Computed values

Formula; Case; Theory; Remark; Ionization energy [eV]
ZrPI; freestanding sheet, in-plane strain: +1%, biaxial; DFT (r2SCAN); doubtful; 6.86
BiSb3S6; freestanding sheet; DFT (LDA); doubtful: the cells may differ in a second way, such as a distortion that only some of them made, so their differences needn't come from the stated change; 5.34